DFT results

TlInTeS4 (space group I-4) | LDA (remark: doubtful: it includes the strain energy of another functional's geometry) | energy of mixing ΔE_mix (reference states: In2TeS4 and Tl2TeS4, both in space group I4/m): 1.220 meV/atom